Simulation summary

Ac2Pu2O7 [Fd-3m]; DFT-r2SCAN; ΔE_hull: 0.0 meV/atom; cohesive energy of the solid: 6.64 eV atom⁻¹; density: 9.58 g/cm3; formation enthalpy with spin-orbit coupling: -3.631 eV atom⁻¹
Sr2CaV2O8 [R-3m]; DFT-r2SCAN; ΔE_hull: 18 meV/atom; cohesive energy of the solid: 5.99 eV atom⁻¹; density: 4.14 g/cm3
burpalite (Na2CaZrSi2O7F2); DFT-r2SCAN; ΔE_hull: 0.0 meV/atom; cohesive energy of the solid: 5.98 eV atom⁻¹; density: 3.33 g/cm3; vs measured: density 3.33 g/cm³ (burpalite)
C16H12N2O2 [P-1]; r2SCAN+rVV10; ΔE_hull: 214 meV/atom; cohesive energy of the solid: 5.31 eV atom⁻¹; density: 1.55 g/cm3